{"formula": "orthorhombic ordered W0.25Mo0.75", "sg": "Pmma", "xc": "PET-MAD-S 1.6 (machine-learned potential)", "volume per atom [Å³/atom]": 15.9}